Formula  Symmetry  System  Method  Remark  Substitution energy [eV]
Sc3VRu4  P4/mmm, no. 123  lanthanum at the scandium position (14-fold site), sublattice concentration 1/12  PET-OMAD-S (machine-learned potential)  -  1.98
Sn6CGe5  P1, no. 1  silicon at the germanium position (site 5 of 5), sublattice concentration 1/10  LDA  -  0.16
SrAuBi  P63/mmc  As substituting for Bi, 1 in 8  r2SCAN  -  -0.51
rock-salt NbC  Fm-3m  Na substituting for Nb, 1 in 16  MACE-MPA-0 (machine-learned potential)  -  3.68
Fe3Co5  P4mm  Ru substituting for Co (site 1 of 5), 1 in 20  PBEsol  -  0.55
CaV3Sb4  Fmmm  Ge substituting for Sb (6-fold site), 1 in 16  r2SCAN  -  -0.54
Si11C3  Cm, no. 8  tin at the silicon position (site 7 of 11), sublattice concentration 1/33  r2SCAN  -  1.62
SnTe2  P63mc  Al substituting for Sn, 1 in 8  HSE06+D3(BJ)  -  -0.45
Ti  C2/m  Ta substituting for Ti (site 1 of 2), 1 in 36  HSE06  -  0.17
pyrite-type SnO2  -  phosphorus at the tin position, sublattice concentration 1/8  SCAN+rVV10  -  2.25
Cu2ZnSiSTe3  Cm, no. 8  antimony at the tellurium position (site 1 of 2), sublattice concentration 1/12  HSE06  doubtful: it includes the strain energy of another functional's geometry  1.33
ZrPtZn2  F-43m, no. 216  aluminum at the zinc position (next to 4 Pt and 4 Zn), sublattice concentration 1/16  HSE06  doubtful: it includes the strain energy of another functional's geometry  -0.92
V2Ir3Al  P4/mmm, no. 123  cadmium at the aluminum position, sublattice concentration 1/4  rev-vdW-DF2  doubtful: it includes the strain energy of another functional's geometry  2.86
CaRhAl5  P4/mmm  Ga substituting for Al (12-fold site), 1 in 20  PET-MAD-S 1.6 (machine-learned potential)  -  -0.21
Cu6InO8  I4/mmm, no. 139  sulfur at the oxygen position, sublattice concentration 1/16  MACE-MPA-0 (machine-learned potential)  -  2.25
dreyerite (BiVO4)  -  cadmium at the bismuth position, sublattice concentration 1/6  PBEsol  -  2.61
Sc4Pt2Zn  R-3m, no. 166  magnesium at the scandium position (11-fold site), sublattice concentration 1/16  HSE06  -  0.29
Cd7Se6Te  R3m, no. 160  copper at the cadmium position (site 5 of 7), sublattice concentration 1/21  HSE06  doubtful: the cell isn't fully relaxed  1.95
Zr3Mo3N4  R32, no. 155  tantalum at the zirconium position, sublattice concentration 1/12  PBEsol  -  1.04
Ca2SnO4  Pbam, no. 55  silver at the calcium position, sublattice concentration 1/8  MS1  doubtful: it includes the strain energy of another functional's geometry  6.59
delta′-NbN  -  tungsten at the niobium position, sublattice concentration 1/18  PBEsol  -  2.05
Ti5Al2C2N  R-3m, no. 166  hafnium at the titanium position (next to 3 C), sublattice concentration 1/20  SOGGA  doubtful: it includes the strain energy of another functional's geometry  0.31
ZrTi5C6  P-3m1, no. 164  boron at the carbon position (site 1 of 3), sublattice concentration 1/24  LDA  doubtful: it includes the strain energy of another functional's geometry  1.14
Nb4Cr4CN3  Amm2  O substituting for N (site 2 of 2), 1 in 6  PBEsol  -  -1.33